First-principles data

With ωB97X-D3(BJ), we obtain for the gas-phase reaction SiH2Cl2 + N2H4 → SiHCl2NHNH2 + H2 a reacting Si-H bond length in reactant 1 of 1.47 angstrom, a Mayer bond order of the first reactant's reacting silicon–hydrogen bond of 0.94, an atomic charge of Si in the first reactant from Hirshfeld population analysis of 0.35 e, a length of the hydrogen–nitrogen bond that reacts in the second reactant of 1.02 angstrom and a Mayer bond index for the H-N bond that reacts in the second reactant of 0.99.

Calculations on gaseous SiH3Ph (name: phenylsilane) with ωB97X-D3(BJ) yield a central atom–ligand distance d(Si–H) of 1.487 angstrom, a central atom–ligand distance d(Si–C) of 1.867 angstrom, a smallest angle subtended at silicon by its carbon and hydrogen neighbours of 109 °, a largest ∠C–Si–H of 111 °, a narrowest H–Si–H angle of 108 ° and a maximum H–Si–H valence angle of 109 °.

Calculations on the gas-phase oxidative addition of SiH4 to NiCl2 to form NiH(SiH3)Cl2 with ωB97X-D3(BJ) (remark: spin-contaminated; a species has a lower, rearranged form; a species is a high-lying singlet, not what would really form) yield a Si···H separation in the product after cleavage of this bond of 3.98 angstrom, a Mayer bond order (MBO) of the cleaved Si–H bond in the product of 0.05, a length of the newly formed Ni–Si bond in the product of 2.41 angstrom, a product Mayer bond order for the newly created Ni–Si bond of 0.52, a length of the newly formed Ni–H bond in the product of 1.57 angstrom and a product Mayer bond order for the newly created Ni–H bond of 0.56.

Calculations on the second intermediate in the aqueous cleavage of the Si-H bond of SiH3-H by OH⁻ (3 further explicit waters, etchant at 1 mol/L, associative path; at this point: with the bond broken and a new group on the center) with B3LYP-D4/C-PCM yield a r(Si–H_leaving) of 3.455 angstrom, a new-bond length d(Si–O) of 1.647 angstrom and an angle subtended at the central atom by the added group and the leaving group of 36 °.

Calculations on the gas-phase oxidative addition Rh(C2H4)Cp + SiH4 → RhH(C2H4)(SiH3)Cp with ωB97X-D3(BJ) yield a Si···H separation in the product after cleavage of this bond of 2.15 angstrom, a Mayer bond order (MBO) of the cleaved Si–H bond in the product of 0.21, a length of the newly formed Rh–Si bond in the product of 2.29 angstrom, a product Mayer bond order for the newly created Rh–Si bond of 0.84, a length of the newly formed Rh–H bond in the product of 1.55 angstrom and a product Mayer bond order for the newly created Rh–H bond of 0.71.

With PBE0-D3(BJ), we obtain for gaseous SiH(NMe2)3 an interatomic distance between the central silicon atom and the hydrogen atom of the ligand of 1.490 angstrom, an interatomic distance between the central silicon atom and the nitrogen atom of the ligand of 1.720 angstrom, a central Si atomic charge from intrinsic atomic orbitals of 1.27 e and a central-atom Si charge from Bader charge analysis of 3.05 e.

With ωB97X-D3(BJ), we obtain for gaseous SiH3(SH) (name: (sulfanyl)silane) a central atom–ligand distance d(Si–H) of 1.479 angstrom, a distance between the silicon and sulfur atoms of 2.133 angstrom, a narrowest H–Si–H angle of 109 °, a maximum H–Si–H valence angle of 110 °, a smallest angle subtended at silicon by its hydrogen and sulfur neighbours of 105 ° and a largest ∠H–Si–S of 111 °.

Calculations on the first transition state in the aqueous cleavage of the Si-H bond of Si(OSiH3)3-H (a cluster model of silicon's native oxide) by OH⁻ (3 further explicit waters, etchant at 1 mol/L, associative path; at this point: Si-O forms and H transfer) with B3LYP-D4/C-PCM yield a r(Si–H_leaving) of 1.460 angstrom, a magnitude of the unstable-mode frequency of 782 cm-1, a d(Si–O) of the forming bond of 2.860 angstrom and an angle between the incoming and leaving groups at the reaction center of 67 °.

With ωB97X-D3(BJ), we obtain for gaseous SiH(NH2)2⁺ (singlet, cation of: diamidohydridosilicon) a central atom–ligand distance d(Si–H) of 1.460 angstrom, a central atom–ligand distance d(Si–N) of 1.642 angstrom, a ∠H–Si–N of 119 ° and an angle N-Si-N of 122 °.

Calculations on the intermediate in the aqueous cleavage of the Si-H bond of Si(SiH3)3-H (a cluster model of silicon) by NH3 (3 further explicit waters, etchant at 1 mol/L, direct path with no adduct; at this point: with the bond broken and a new group on the center) with B3LYP-D4/C-PCM yield a r(Si–H_leaving) of 3.541 angstrom, a new-bond length d(Si–N) of 1.835 angstrom and an angle subtended at the central atom by the added group and the leaving group of 40 °.

With ωB97X-D3(BJ), we obtain for the gas-phase oxidative addition of SiH4 to Co(CO)3 to form CoH(SiH3)(CO)3 (remark: the bond is only partly broken in the product) a Si···H separation in the product after cleavage of this bond of 1.69 angstrom, a Mayer bond order (MBO) of the cleaved Si–H bond in the product of 0.53, a length of the newly formed Co–Si bond in the product of 2.37 angstrom, a product Mayer bond order for the newly created Co–Si bond of 0.58, a length of the newly formed Co–H bond in the product of 1.57 angstrom and a product Mayer bond order for the newly created Co–H bond of 0.43.